crystal & symmetry & system & method & result \\
\hline
trigonal BaAuP & P$\bar{3}$m1 & - & r²SCAN & density of states within about 0.4 eV of the Fermi level 0.128 states/eV per atom \\
NbPt9Ga2 & P4/mmm & Cd substituting for Ga, 1 in 4 & HSE06 & density of states within about 0.4 eV of the Fermi level 0.380 states/eV per atom \\
TiMn12 & C2/m & - & PBEsol & density of states within about 0.4 eV of the Fermi level 1.325 states/eV per atom \\
orthorhombic iron(II,III) oxide & Amm2 & Zr dopant on a Fe site (site 1 of 2), 1 in 18 & HSE06 & density of states within about 0.4 eV of the Fermi level 0.087 states/eV per atom; spin polarisation near the Fermi level -30.53 %; net spin moment of the cell 4 μB; largest spin moment on one atom 4.080 μB \\
monoclinic TaMo$_{3}$Se$_{4}$Te$_{4}$ & Cm & - & PBEsol & density of states within about 0.4 eV of the Fermi level 0.347 states/eV per atom \\
MAX-phase Ti$_{2}$GaN & - & Bi dopant on a Ga site, 1 in 8 & LDA & density of states within about 0.4 eV of the Fermi level 0.479 states/eV per atom \\
tetragonal Au$_{9}$CuIn$_{2}$ & P4/mmm & neutral In vacancy, 24-atom cell & r²SCAN & density of states within about 0.4 eV of the Fermi level 0.294 states/eV per atom \\
monoclinic Sc$_{3}$Cu$_{6}$Ga$_{5}$ & C2/m & neutral Cu vacancy (next to 5 Cu, 4 Ga and 2 Sc), 28-atom cell & HSE06 & density of states within about 0.4 eV of the Fermi level 0.389 states/eV per atom \\